{"compound": "zinc-blende ZnTe", "system": "point defect Cr_i, dopant-favourable growth limit, μ_Cr − μ_Cr(elemental) = 0 eV", "method": "r²SCAN+rVV10 with HSE06 band edges", "remark": "a lower state may be missing; the guest may have taken a host atom's site; not checked against measurements", "E_form at the VBM (q = -1) [eV]": 4.48}
{"compound": "MgZn7Se8", "space_group": "F-43m", "system": "Y on Zn's site, an ordered alloy, on the 4b site with 4 Se neighbours at a mean 2.47 Å, in the growth that favours it most, with chemical potentials relative to the elements of -2.95 eV for Y and 0 eV for Zn", "method": "r²SCAN with HSE06 band edges", "remark": "not checked against measurements", "E_form at the VBM (q = +1) [eV]": -0.35, "E_form at the VBM (q = -1) [eV]": 5.22, "formation energy with the Fermi level at midgap [eV]": 0.90}
{"compound": "ordered In0.25Al0.75P", "space_group": "P-43m", "system": "point defect Co_i, alloy with ordered site occupancies, growth conditions best suited to forming the defect, μ_Co − μ_Co(elemental) = -0.33 eV", "method": "r²SCAN with HSE06 band edges", "remark": "a lower state may be missing; an unsure finite-size correction; not checked against measurements", "E_form at the VBM (q = +3) [eV]": 0.77}
{"compound": "ordered Ga0.125Al0.875N", "space_group": "Cm", "system": "point defect Sc_Al, ordered alloy, 2a site coordinated by 4 N at an average distance of 1.90 Å, under the growth conditions most favorable for this defect, Δμ_Sc = -3.06 eV and Δμ_Al = -1.96 eV relative to the elemental phases", "method": "r²SCAN with HSE06 band edges + a polaron self-interaction correction", "remark": "not checked against measurements", "E_form at the VBM (q = +1) [eV]": 1.19}
{"compound": "α-diarsenic tritelluride", "system": "point defect Mn_i, dopant-favourable growth limit, μ_Mn − μ_Mn(elemental) = -1.32 eV", "method": "r²SCAN+rVV10 with HSE06 band edges", "remark": "a lower state may be missing; not checked against measurements", "E_form at the VBM (q = +2) [eV]": 0.23, "E_form at the VBM (q = +1) [eV]": 0.97, "E_form at the VBM (q = 0) [eV]": 1.45, "E_form at the VBM (q = -1) [eV]": 2.26, "formation energy with the Fermi level at midgap [eV]": 0.99}
{"compound": "alpha-quartz germanium(IV) oxide", "system": "point defect Au_Ge, optimal growth conditions for doping, Au at 0 eV and Ge at -3.08 eV on a chemical-potential scale where the pure elements are 0", "method": "r²SCAN with HSE06 band edges", "remark": "not converged with the cell's size; an unsure finite-size correction; not checked against measurements", "E_form at the VBM (q = +4) [eV]": 1.19, "E_form at the VBM (q = +3) [eV]": 1.19}
{"compound": "ordered Mg0.75Cd0.25Te", "space_group": "P-43m", "system": "point defect Cl_i, ordered structure, atoms exchanged with the bulk elements", "method": "HSE06 hybrid DFT", "remark": "a lower state may be missing; the guest may have taken a host atom's site; not checked against measurements", "E_form at the VBM (q = +1) [eV]": -0.98}
{"compound": "BiSbTe3", "space_group": "P2/m", "system": "point defect Au_i, ordered alloy, Δμ_Au = 0 eV relative to the elemental phase", "method": "r²SCAN+rVV10 with HSE06 band edges", "remark": "an unsure finite-size correction; a lower state may be missing; not checked against measurements", "E_form at the VBM (q = +1) [eV]": 0.51, "formation energy with the Fermi level at midgap [eV]": 0.82}
{"compound": "Si2CN4 (silicon carbodiimide nitride)", "space_group": "Aea2", "system": "point defect P_i, chemical potentials referenced to the elemental phases", "method": "HSE06 hybrid DFT", "remark": "a lower state may be missing; not checked against measurements", "E_form at the VBM (q = -2) [eV]": 10.88, "E_form at the VBM (q = -3) [eV]": 15.81}
{"compound": "tetragonal zirconium(IV) oxide", "system": "point defect C_i, dopant-favourable growth limit, μ_C − μ_C(elemental) = 0 eV", "method": "r²SCAN with HSE06 band edges", "remark": "a lower state may be missing; not checked against measurements", "E_form at the VBM (q = -2) [eV]": 12.98}
{"compound": "ordered In0.125Al0.875N", "space_group": "Cm", "system": "point defect Nb_In, ordered alloy phase, chemical potential of niobium set to -2.58 eV and of indium to 0 eV, measured from their elemental values", "method": "r²SCAN with HSE06 band edges", "remark": "not checked against measurements", "E_form at the VBM (q = -1) [eV]": 7.88}
{"compound": "ordered Mg0.25Zn0.75Se", "space_group": "P-43m", "system": "point defect Al_i, alloy with ordered site occupancies, growth conditions best suited to forming the defect, μ_Al − μ_Al(elemental) = -0.07 eV", "method": "r²SCAN with HSE06 band edges + a hydrogenic model with r²SCAN's band mass", "remark": "a lower state may be missing; not checked against measurements", "E_form at the VBM (q = 0) [eV]": 3.49}